RPBE//r2SCAN+rVV10 gives the reaction 2 SiC4H11O3* → SiC4H12O3* + C4H9 + SiHO3* at a full inhibitor layer of butyltrihydroxysilane (bound by Si(nBu)(OH)3 → SiC4H11O3* + ½ H2; 5.6 per nm²) on pristine (100) surface of TiN (1.78 nm² cell) (remark: r2SCAN+rVV10 missed its lab check on layers' densities and losses; other bonds change too) an activation barrier of 3.09 eV.